According to HSE06 + one-dimensional multiphonon theory, an Ir substitutional on In in indium(III) phosphide (M_tot = 1 μ_B at q = +1, M_tot = 2 μ_B at q = 0) (remark: the spin is unsure; from an extrapolated curve; other routes probably dominate; such values missed their lab check badly, and real capture can be far faster) has a direct multiphonon capture cross-section at 450 K (hole capture at charge 0) of 5.4e-18 cm², a direct multiphonon capture coefficient at 300 K (hole capture at charge 0) of 4.8e-12 cm³/s and an activation energy of the capture cross-section near 300 K (hole capture at charge 0) of 0.18 eV.